First-principles data

rhombohedral PtFeO2 [R-3m], (11-20) surface, 6.9 Å film
functional: DFT-PBEsol
remark: doubtful
work function φ: 4.48 eV

Zr6Ga2P [P-62m]
functional: N12
formation enthalpy: -0.82 eV/atom